binary-encounter-Bethe (BEB) theory on Hartree-Fock orbitals with an ωB97M-V threshold run on gaseous AlH2(SiMe3), name: dihydrido(trimethylsilyl)aluminium (remark: this method missed its lab check) finished: maximum total electron-impact ionization cross section = 16.3 Å²
r2SCAN meta-GGA run on V_C near the interface in SiO2/4H-SiC model 3, with SiO2 on both polar faces, 5.8 Å into 4H-SiC from interface 2 (C face, (000-1), 4H-SiC/SiO2), site bonded to 4 Si (remark: one site in one model; the same calculation in HSE06 missed its lab check) finished: U_eff = E(q+1) + E(q−1) − 2E(q) at q = +1 = 0.24 eV, U_eff = E(q+1) + E(q−1) − 2E(q) at q = 0 = 1.02 eV, U_eff = E(q+1) + E(q−1) − 2E(q) at q = -1 = 0.02 eV
PBEsol ΔSCF on HSE06 geometries run on amorphous-Al2O3/β-Ga2O3(-201) stack, O atom (bonded to 2 Al at 1.76 to 1.86 Å and 1 Ga at 2.12 Å; 2.5 Å from the defect's centre; 1.2 Å into the amorphous Al2O3 from the interface) at interstitial H (charge -1; 1.1 Å into the amorphous Al2O3 from the interface) in a stack (remark: atoms' shifts narrowly missed their lab check; one small model of the interface; the glass has partly ordered; includes this model's interface dipole) finished: O 1s CLS vs. the mean O 1s line in pristine β-Ga2O3 = -0.58 eV, initial-state part of the O 1s shift (relative to the mean line inside the β-Ga2O3 without the defect) = -1.11 eV, final-state (screening) part of the O 1s shift (relative to the mean line inside the β-Ga2O3 without the defect) = 0.53 eV
DD-r2SCAN run on zinc-blende GaP (F-43m), interstitial Ni, in the lowest form on its migration path (remark: not checked against measurements) finished: lowest eigenvalue of the elastic dipole tensor in charge state 0 (positive for lattice expansion) = 2.5 eV, second-largest principal component of the elastic dipole tensor for charge state 0 (positive if the defect expands the lattice) = 2.5 eV, elastic dipole tensor, max. principal value (q = 0, > 0 for expansion) = 4.9 eV
r2SCAN meta-GGA run on Ag on Zr's site in amorphous Ni50Zr50, mean over sites (remark: not checked against measurements; a learned potential made the glass; only 1 site gave a value; sites were chosen for an easy hop of the host's atom) finished: solute–vacancy binding energy for an adjacent Zr vacancy (positive = attraction) = -0.17 eV, Em (hop into adjacent Zr vacancy) = 0.28 eV
r2SCAN+rVV10 run on (Be, Ti)-codoped AlN in the rocksalt structure (4.17% and 4.17% of cation sites, respectively), unstressed, disorder represented by a single Al44Be2Ti2N48 quasirandom cell finished: cell volume per cation = 16.51 Å³
r2SCAN meta-GGA run on N_O near the a-Al2O3/a-InGa3Zn2O8 interface, layer: amorphous InGa3Zn2O8, distance from interface 1: 2.5 Å, bonded atoms: 2 Ga + 2 Zn (remark: one site in one model; a metastable level in HSE06; the glass itself may hold the carrier; the same calculation in HSE06 missed its lab check) finished: (0/-1) charge transition level above the VBM of amorphous InGa3Zn2O8 = 0.79 eV
LDA on r2SCAN+rVV10 geometries run on wurtzite-structured Al0.86Sc0.14N(0001) thin film with titanium (0001) top and bottom electrodes shorted together, single-domain film of 8 cation layers, zigzag-chain ordering of the minority cation, hcp Ti coherently strained to the film (remark: the same calculation in r2SCAN+rVV10 missed its lab check; an interface reacted; includes any change in the interface's bonding) finished: change in electron Schottky barrier height on polarization reversal (P away from minus toward the electrode) = -0.97 eV
CCSD(T)//ωB97X-D3(BJ) run on the gas-phase dissociative electron attachment e⁻ + AlCl2(NEt2) → AlCl(NEt2)⁻ + Cl (remark: not checked against measurements) finished: thermochemical threshold at 0 K = 3.31 eV
PBEsol on HSE06 geometries run on Ga1 N1, W_Ga, charge +2, spin 1/2, about Cs symmetry, nucleus: N with 1 W at 1.93 Å and 3 Ga at 2.01 to 2.03 Å, 1.93 Å from the atom with the most spin finished: isotropic part of the nitrogen-14 hyperfine tensor = -2.17 MHz, dipolar hyperfine coupling T of ¹⁴N (A∥ = A_iso + 2T) = 2.00 MHz, ¹⁴N nuclear quadrupole coupling constant = 0.69 MHz, Voronoi spin population of the atom = 0.050 electrons
LAK on r2SCAN geometries run on amorphous In-Zn-O with In:Zn = 5:1, O atom (neighbours In at 2.08 Å (which has 4 O), In at 2.22 Å (6 O), In at 2.35 Å (6 O), In at 2.35 Å (6 O); 3.2 Å from the defect) at an O vacancy holding one H (charge 0; as H on metal; the missing O was bonded to 3 In; nearest metals In at 2.1 Å, In at 2.1 Å, In at 2.2 Å, In at 3.1 Å and Zn at 3.5 Å) (remark: not checked against measurements; a learned potential made the glass; the structure isn't a minimum in HSE06; it may ionize in a larger cell; this form is never the stable one in HSE06) finished: ¹⁷O isotropic hyperfine coupling constant = -43.9 MHz, ¹⁷O hyperfine principal value (smallest in magnitude) = -32.3 MHz, principal ¹⁷O hyperfine coupling constant of intermediate magnitude = -33.0 MHz, oxygen-17 principal hyperfine parameter A of largest magnitude = -66.5 MHz
rev-vdW-DF2 run on cyclo[CH2CH2CHCHCH2CHCHCH] adsorbed on Al/Cu-terminated η2-CuAl(001) (axes b < c < a) finished: q_ads (Bader) = -1.86 e, change in work function due to adsorption of one adsorbate per 1.23 nm² = -0.11 eV, highest harmonic wavenumber of the adsorbate = 3012 cm^-1
DFT (PBEsol) run on Ge, Pt_i, uncharged (remark: from a small supercell, whose images affect the defect strongly; the host's gap nearly or wholly closes in this functional; rough, as an atom is too loosely held to be harmonic; sensitive to a small gap between the defect's levels) finished: on-site force constant of Pt along the softest direction = 1.3 eV/Å², on-site force constant of Pt along the intermediate principal axis = 7.3 eV/Å², on-site force constant of Pt along the stiffest direction = 7.3 eV/Å²
r2SCAN ΔSCF on r2SCAN+rVV10 geometries run on amorphous HfO2 with 6.7 F per nm², C atom (bonded to 2 O and C) of intact adsorbed acetic acid, coverage 0.84 per nm² (remark: its lab check passed, but had no case like this; one small patch, and a learned potential made the glass; the surface is metastable, as it has a lower form; at best metastable, as a reacted form is lower; a bond of the surface opens; less sure, as electrons probably drifted into a level that the hole pulls down) finished: EB(C 1s) (adsorbate-free surface E_vac = 0, calibrated to one experimental line) = 295.25 eV
HSE06 hybrid DFT run on O1 Zn1, Pt_Zn, energetically preferred configuration in each charge state (remark: the spin is unsure; not checked against measurements) finished: relaxation volume for q = +2, EF at the VBM = 13.1 Å³, charge-state +2 relaxation volume, Fermi level pinned to the conduction band edge = 18.3 Å³, dE_f/dε_∥ ((001) biaxial strain, tension positive, charge state +2, EF = E_VBM) = -215 meV/%, strain derivative of the defect formation energy under uniaxial tension along [100], charge state +2, Fermi level at the VBM = -61 meV/%
transition-state theory on r2SCAN+rVV10 run on SiOₓ (amorphous, x = 1.75, cell formula Si40O70), reaction Si-Si + HBr → Si-Br + H-Si of one molecule with one Si-Si bond, reaction at one typical bond 2.38 Å long, with 3 O and 1 Si around the attacked silicon and 3 O and 1 Si around the outgoing one, whose remaining bonds lie 107°, 108° and 118° from the reacting bond (remark: not checked against measurements; the glass is a bond-switching model; other bonds change too; no tunnelling or back reaction) finished: lg A at 25 °C (prefactor A in s⁻¹, incl. ZPVE contribution) = 12.9, log10(k/s⁻¹) at 400 °C, with the molecule already next to the bond = 2.3, common logarithm of the rate per bond in s⁻¹ at sorption equilibrium with 1 bar of gas at 400 °C = -6.3, lg A at 400 °C (prefactor A in s⁻¹, incl. ZPVE contribution) = 12.7, log10(k/s⁻¹) at 900 °C, with the molecule already next to the bond = 6.7, common logarithm of the rate per bond in s⁻¹ at sorption equilibrium with 1 bar of gas at 900 °C = -1.3
RPBE//r2SCAN+rVV10 run on fivefold-coordinated site on the α-AlF3 (01-12) surface, ligand transfer F* + SiCl(CH3)3 → Cl* + SiF(CH3)3, which hands Cl to a top Al atom (originally bonded to 5 F), surface area of 1.92 nm² per cell (remark: not checked against measurements; the ligand ends on another atom) finished: reaction energy from the deepest bound state found to the separated products = 0.68 eV
r2SCAN on HSE06 geometries run on rutile TiO2 (P42/mnm), Al on Ti's site next to interstitial H, charge +1, spin 1/2, about C1 symmetry, nucleus: Al with 6 O at 1.87 to 1.96 Å, part of the defect, 1.94 Å from the atom with the most spin (remark: the isotropic part lacks core polarization) finished: ²⁷Al isotropic hyperfine coupling constant = -19.4 MHz, ²⁷Al anisotropic hyperfine constant b (A∥ = a + 2b) = 0.86 MHz
rev-vdW-DF2 run on adsorbed HCOO on Ru(0001) bearing 1.3 preadsorbed 1,5-cyclooctadiene (cod) molecules per nm², 1.59 nm² cell, cod: 1,5-cyclooctadiene (remark: this method missed its lab check on clean surfaces) finished: ΔE_form with H2O, CH4 and H2 gases as the energy reference = 0.65 eV
PBEsol + non-self-consistent spin-orbit coupling on rescaled r2SCAN geometries run on Os1 Si1 (No. 221), freestanding 0.76 nm thick membrane with (111) surface orientation, made, conduction along [10-1] at 300 K, 9 layers of atoms, each face ending in silicon (remark: not checked against measurements) finished: Sharvin conductance per unit width = 5.68 G₀/nm, area-specific ballistic conductance G_bal/A = 0.577 ×10¹⁵ S/m², specific ballistic conductance (G/A) divided by its bulk value = 1.69, fraction of bulk conductivity at the same constant scattering time = 1.01
r2SCAN meta-GGA run on cubic Sc2O3 (Ia-3), Zr on Sc's site next to interstitial H, in its lowest form at each charge (remark: not checked against measurements) finished: lowest eigenvalue of the elastic dipole tensor in charge state 0 (positive for lattice expansion) = 3.5 eV, second-largest principal component of the elastic dipole tensor for charge state 0 (positive if the defect expands the lattice) = 4.4 eV, elastic dipole tensor, max. principal value (q = 0, > 0 for expansion) = 6.3 eV
r2SCAN meta-GGA run on zinc-blende Si0.5Ge0.5, Sb_Si-F_i associate, an ordered alloy, charge 0, Cs symmetry, local vibrational mode: the 3rd highest of 5 found about its light atoms, in a phonon gap (remark: the defect has a further local mode, which wasn't calculated) finished: modal KE fraction (nearby Ge, 4th highest value of 4) = 0.02, tilt of the defect F atom's oscillation direction away from ⟨111⟩ = 9 °
HSE06 hybrid DFT run on rhombohedral YOF, Rh_Y finished: shortest Rh–O bond length, q = -3 = 2.10 angstrom, off-centre displacement of the Rh atom at charge -3 = 1.17 angstrom, shortest Rh–O bond length, q = -4 = 2.06 angstrom, off-centre displacement of the Rh atom at charge -4 = 1.22 angstrom
r2SCAN (VASP) run on Cd1 Se1 (No. 186), In replacing Cd at the I2 fault, (0001) plane,, q = +1 finished: Bader charge of In at the site nearest the fault plane = 1.1 e, closest indium–selenium contact at the position nearest the plane of the fault = 2.620 angstrom, In off-site displacement (site nearest the fault plane) = 0.00 angstrom, Bader charge of In far from the fault = 1.1 e, distance from In to its nearest Se neighbor in the bulk-like region far from the fault = 2.619 angstrom, off-site shift Δr(In) at a site remote from the fault = 0.00 angstrom